We ran GGA-PBEsol on the rhombohedral Li$_2$MgNi$_2$ (12$\bar{3}$5) surface (space group R$\bar{3}$m, No. 166) (spin-restricted) and found that its surface energy σ is 0.9 J/m^2.

When the cubic Hf$_2$BO (111) surface (space group Fd$\bar{3}$m, No. 227) is calculated with r2SCAN meta-GGA, the surface energy σ is 2.0 J/m^2.

When the monoclinic K$_2$MgSn (100) surface (space group P2$_1$/m, No. 11) is calculated with r2SCAN meta-GGA, the surface energy σ is 0.3 J/m^2.

When the trigonal Pt$_3$Ga$_2$Si$_4$ (01$\bar{1}$2) surface (space group P$\bar{3}$m1, No. 164) is calculated with r2SCAN meta-GGA, the surface energy σ is 1.1 J/m^2.